Calculated properties

Q: What does DFT-r2SCAN give for YbNi2Ge [No. 194]?
A: The electrons per atom (filled shells, Ge 4s) is 1.3, the band centre from the Fermi level (filled shells, Ge 4s) is -9.68 eV, the electrons per atom (filled shells, Ge 4p) is 3.2 and the band centre from the Fermi level (filled shells, Ge 4p) is -3.74 eV.

Q: What does DFT-r2SCAN give for RbAgRe2O8 [C2/m]?
A: The field gradient Vzz (Re) is -6.93 ×10²¹ V/m², the field gradient's asymmetry (Re) is 0.34, the quadrupole coupling size (Re) is 325 MHz and the highest NQR line (Re) is 95.5 MHz.

Q: What does r2SCAN+U give for FeCr(PO4)2 [No. 146]?
A: The mean Bader basin volume (Fe) is 7.5 Å³, the mean Bader basin volume (Cr) is 8.4 Å³, the mean Bader basin volume (P) is 2.8 Å³ and the mean Bader basin volume (O) is 14.7 Å³.

Q: What does r2SCAN+rVV10 shifted to the HSE06 gap give for C6H18B10O2 [No. 2]?
A: The refractive index at 589 nm (at 41° from a) is 1.70, the refractive index at 589 nm (at 38° from c) is 1.73 and the refractive index at 589 nm (at 49° from b) is 1.74.

Q: What does r2SCAN+rVV10 give for Bi2S3 [No. 12]?
A: The hole mass (at 14° from the normal to the ab plane) is 0.41 m_e, the hole mass (along b) is 1.2 m_e and the hole mass (at 14° from a) is 4.2 m_e.

Task: estimate the DFT-r2SCAN result for Rh4CuZn5 [No. 123].
Answer: states at the Fermi level per eV per atom of its element (Rh 4d) 0.59, states at the Fermi level per eV per atom of its element (Cu 3d) 0.053 and states at the Fermi level per eV per atom of its element (Zn 3d) 0.017

Task: estimate the r2SCAN+rVV10 result for CsCeHgBr6 [P312].
Answer: volume 41.0 Å³/atom

Q: What does DFT-r2SCAN give for ErPdZn [P-62m]?
A: The bulk modulus is 101 GPa.

Task: estimate the DFT-r2SCAN result for LaPt10Bi [No. 47].
Answer: states at the Fermi level per eV per atom of its element (La 5d) 0.20, states at the Fermi level per eV per atom of its element (La 4f) 0.059, states at the Fermi level per eV per atom of its element (Pt 5d) 0.61, states at the Fermi level per eV per atom of its element (Bi 6s) 0.010 and states at the Fermi level per eV per atom of its element (Bi 6p) 0.49

Task: estimate the DFT-r2SCAN result for SmCuSn [P63mc].
Answer: colour CIELAB (L*) 78, colour CIELAB (a*) 0.00, colour CIELAB (b*) 8 and colour CIELAB (C*) 8

Q: What does DFT-r2SCAN give for La2AgIn3 [No. 156]?
A: The permittivity at 633 nm (ε1) is 1.9 and the permittivity at 633 nm (ε2) is 27.

Task: estimate the DFT-r2SCAN result for HfCoNi2 [No. 123].
Answer: reflectance (450 nm) 59 %, reflectance (550 nm) 64 %, reflectance (633 nm) 59 % and reflectance (650 nm) 59 %

Q: What does DFT-r2SCAN give for ordered In0.125Ga0.875As [No. 216]?
A: The mean Bader basin volume (In) is 21.9 Å³, the mean Bader basin volume (Ga) is 16.9 Å³ and the mean Bader basin volume (As) is 29.3 Å³.

Q: What does r2SCAN+rVV10 give for Ta2P3Se8 [Pbam]?
A: The mean Bader basin volume (Ta) is 12.6 Å³, the mean Bader basin volume (P) is 17.5 Å³ and the mean Bader basin volume (Se) is 28.0 Å³.

Q: What does r2SCAN shifted to the HSE06 gap give for Tl2Sr3O6 [No. 55]?
A: The refractive index at 589 nm (along a) is 2.32, the refractive index at 589 nm (along b) is 2.41 and the refractive index at 589 nm (along c) is 2.30.

Task: estimate the DFT-r2SCAN result for Y2Pt4AgGe3 [P-4m2].
Answer: field gradient Vzz (Y) 5.81 ×10²¹ V/m², field gradient's asymmetry (Y) 0.27, field gradient Vzz (Ag) -4.00 ×10²¹ V/m² and field gradient's asymmetry (Ag) 0.00